DFT results

(100) facet of AgCl, top Ag atom (originally bonded to 4 Cl) carrying 1 DME (DME = 1,2-dimethoxyethane), 1.81 nm² cell; r2SCAN+rVV10 (remark: the whole slab distorted, so it may not be the real surface); Bader charge on Ag 0.63 e; Σq_Bader over the ligands 0.04 e; displacement of the Ag atom away from the surface 0.18 Å; length of the shortest bond between Ag and a surface atom 2.68 Å; Nb(Ag–surface), remaining 4
α-quartz germanium(IV) oxide (space group P3_121, no. 152), silver atom occupying a germanium lattice site; r²SCAN; Bader charge on Ag for defect charge state q = +3 1.26 e; Bader charge on Ag for defect charge state q = +2 1.01 e; Bader charge on Ag for defect charge state q = 0 1.36 e; Bader charge on Ag for defect charge state q = -1 1.22 e; Bader charge on Ag for defect charge state q = -2 1.01 e; Bader charge on Ag for defect charge state q = -3 0.67 e
MgZn3Se4 (space group P-43m, no. 215), silver atom occupying a zinc lattice site, an ordered alloy; r²SCAN; Bader charge on Ag for defect charge state q = -1 0.29 e